formula	space group	system	expt.	theory	remark	calculated energy gap [eV]
IrAsTe	Pca2₁, orthorhombic	-2.25% uniaxial strain along [010]	-	r2SCAN	-	0.9
TiCoBi	F-43m, cubic	on the lattice of TiCoSb	-	SCAN	-	1.1
ε-Pu	Im-3m	-	band gap 0 eV (ε, bcc, metallic, no gap)	HSE06	not the ground state	0.0
Ni₅SnAs₂	Immm, orthorhombic	-	-	HSE12s	-	0.0
CaSn₂S₃	P-3m1, trigonal	at 1.5 GPa	-	WC	-	0.4
HfV₃CN₂	Imm2, orthorhombic	on the lattice of HfNb3CN2	-	mBEEF	-	0.0
KAuS2	Cmcm	-	-	HSE06	-	1.9
Fe₄PtPdNi₂	Cmmm, orthorhombic	at 5 GPa	-	HSE06	-	0.0
AuCu₂AsSe₄	P-42m, tetragonal	-	-	HSE06	-	0.0
VNi3Se4	P-42m	+2% biaxial strain in the (001) plane	-	HSE06	-	0.0
GdO₂	P4₂/mnm, tetragonal	-	-	PBEsol	-	0.0
TaMnSe₅	P2₁/m, monoclinic	-	-	EV93	not the ground state	0.0